[HSE06 on r²SCAN geometries] amorphous In-Ga-Zn oxide (In:Ga:Zn = 3:1:1), In atom (neighbours O at 1.97, 2.04, 2.09 and 2.10 Å; nearest metal In at 3.06 Å; 2.56 Å from the defect) at an O vacancy (charge +1; the missing O was bonded to 4 In; nearest metals In at 2.1 Å, In at 2.2 Å, In at 2.6 Å, In at 2.6 Å and In at 3.7 Å) (remark: a learned potential made the glass; it may ionize in a larger cell; this form is never the stable one in HSE06): s-channel spin population in the atom's projector augmented-wave sphere = 0.004 electrons, p spin population ρp inside the atom's PAW sphere = 0.000 electrons, d-orbital spin population in the atom's PAW sphere = 0.000 electrons
[HSE06 on r²SCAN geometries] amorphous InGaZnO₄ quenched at 270 K/ps, Ga atom (bonded to 4 O at 1.80 to 1.90 Å) (the higher in coupling of 2 such), defect-free, melt-quenched sample 7 (remark: such values missed their lab check; a learned potential made the glass): quadrupole interaction constant C_Q of the ⁷¹Ga nucleus = -17.6 MHz
[ωB97M-V//ωB97X-D3(BJ)] gas-phase dissociative electron attachment e⁻ + GaMe2(OH) → GaMe(OH)⁻ + CH3 (remark: not checked against measurements): thermodynamic energy threshold E_thr at 0 K = 1.82 eV
[a mean-field microkinetic model on r²SCAN+rVV10//rev-vdW-DF2 (worse than guessing on published processes)] NiSi₂ thermal ALD with alternating Ni(PF₃)₄ and Si₂H₆ pulses, Ni(PF₃)₄ first, on Si-terminated NiSi₂(111), doses: 10 Pa for 2 s then 100 Pa for 10 s, with 5 s purges (remark: this model missed its lab check; no growth of NiSi2; that may be false, as this functional puts deposition too far uphill): net growth per cycle of nickel at a deposition temperature of 400 °C = 0.00 atoms/nm², net growth per cycle of silicon at a deposition temperature of 400 °C = 0.00 atoms/nm²
[r2SCAN] amorphous In-Ga-Zn-O (In:Ga:Zn = 2:1:2), Zn atom (bonded to 4 O at 1.92 to 2.05 Å), defect-free, melt-quenched sample 1 (remark: such values missed their lab check; a learned potential made the glass): QCC C_Q for Zn-67 = 19.4 MHz, electric field gradient asymmetry parameter = 0.55
[ωB97M-V//ωB97X-D3(BJ)] gas-phase dissociation TiCpF3⁻ → TiCpF2 + F⁻ (remark: not checked against measurements): energy change on dissociation at 0 K = 3.20 eV
[transition-state theory on r²SCAN+rVV10] bare Cu(111), tetrakis(dimethylamido)hafnium adsorbed on a full inhibitor layer of 1,3-dimethylimidazol-2-ylidene (bound by IMe → C5H7N2* + ½ H2; 3.4 per nm²), 1.48 nm² cell, gas at 10 Pa (remark: not checked against measurements; with estimated vibrations): lg θeq for molecular adsorption at 250 °C, with no reactions considered = -8.7
[PBEsol on HSE06 geometries] low quartz (SiO₂), O-Ge pair (Oᵢ–Ge_Si), charge +2, spin 1, about C1 symmetry, nucleus: O with 2 Si at 1.57 to 1.65 Å, 3.32 Å from the atom with the most spin: a_iso(¹⁷O) = -4.35 MHz, anisotropic ¹⁷O hyperfine coupling constant b (A∥ = a + 2b) = -2.06 MHz, ¹⁷O quadrupolar coupling constant CQ = -4.72 MHz, Voronoi spin population of the atom = 0.024 electrons
[r²SCAN+rVV10//rev-vdW-DF2] the reaction ring-C6* → chain-C6* on Si-terminated CoSi2(111), chain-C6: a chain of bare carbon atoms, ring-C6: a ring of bare carbon atoms (remark: the same calculation in rev-vdW-DF2 missed its lab check): ETS − EIS, with the adsorbed reactant as initial state = 0.51 eV
[PBEsol ΔSCF on r²SCAN+rVV10 geometries] pristine Ru(0001), Sn atom (bonded to 3 Ru of the surface) of reacted SnCl4 (split into Sn (on Ru) and 4 × Cl (on Ru)), adsorbed at a surface density of 0.99 × 10¹⁴ per cm² (remark: its lab check passed, but had no case like this; its calibration, in a metal, may not carry over; other products may be lower): Fermi-referenced Sn 3d5/2 XPS binding energy calibrated to a single measured peak = 484.53 eV
[PBEsol ΔSCF on r²SCAN+rVV10 geometries] pristine Ir(111), surface Ir atom (bonded to 9 Ir, and to Si of the adsorbate; 0.1 Å above the adsorbate-free surface's top heavy atom) beside the adsorbed product of the step SiHMe3 → SiMe3* + H*, adsorbed at a surface density of 0.98 × 10¹⁴ per cm² (remark: its lab check passed, but had no case like this; the product may have lower forms): Fermi-referenced Ir 4f7/2 XPS binding energy calibrated to a single measured peak = 60.33 eV, Ir 4f7/2 binding energy shift relative to the substrate peak = -0.48 eV
[PBE0-D3(BJ)//ωB97X-D3(BJ)] gas-phase reaction e + Bi(SiH₃)₃ → SiH₃⁺ + Bi(SiH₃)₂ + 2e (remark: not checked against measurements): thermodynamic energy threshold E_thr at 0 K = 10.51 eV
[HSE06] m-HfO₂, interstitial N atom (Nᵢ), in the most stable geometry along its diffusion pathway (remark: not checked against measurements): lowest principal value of the elastic dipole tensor for q = +3, EF = E_VBM (positive = expansive) = 5.9 eV, P2 (principal elastic dipole components ordered P1 ≤ P2 ≤ P3, positive = expansive), q = +3, EF = E_VBM = 13.9 eV, maximum principal elastic dipole, charge +3, EF − E_VBM = 0 (positive for expansion) = 17.9 eV
[transition-state theory on r²SCAN+rVV10] Si(100)-2×1 saturated with coadsorbed NH₂ and H (one pair per dimer, all NH₂ on one side of the row), reaction N-H* + AlMe3 → N-AlMe2* + CH4 (first ligand exchange), periodic cell with a 1.18 nm² cross section (remark: this method missed its lab check on barriers): log10(r/s⁻¹) per free site from the gas at 1 Torr and 300 °C = 2.1, log10(r/s⁻¹) per free site from the gas at 1 Torr and 400 °C = 1.7, log10(kf/s⁻¹) at 100 °C starting from the adsorbed pre-reaction complex = -0.2, log10(kf/s⁻¹) at 200 °C starting from the adsorbed pre-reaction complex = 2.5, log10(kf/s⁻¹) at 300 °C starting from the adsorbed pre-reaction complex = 4.3, log10(kf/s⁻¹) at 400 °C starting from the adsorbed pre-reaction complex = 5.6
[HSE06 on r²SCAN+rVV10 geometries] polar o-Hf₀.₅Zr₀.₅O₂ with 6.25% of the cations replaced by Sr and 3.12% of the O sites left vacant as compensation, fully relaxed, one Hf₁₅Zr₁₅Sr₂O₆₂ SQS, uniform switching through the tetragonal P4_2/nmc structure (remark: not checked against measurements; the tetragonal structure is distorted; the reversed state isn't stable): ΔE‡ to reach the t phase = 33.6 meV per formula unit
[r²SCAN+rVV10] supported Cu_6 cluster on surface-fluorinated α-Al₂O₃(0001) carrying 15.3 bridge-bonded F atoms/nm², lowest-energy isomer identified, without surface reaction (remark: this method missed its lab check; the program warned about an electronic state): E_detach (one atom to an isolated adatom) = 3.00 eV